Computed values

CaZrTeO6 (P321), ion: Ca, by: vacancy, directions: 1 by a learned potential (on structures that it relaxed and DFT didn't) → diffusion barrier of calcium vacancies along the easiest route, computed with a machine-learning force field (MLFF) 2.13 eV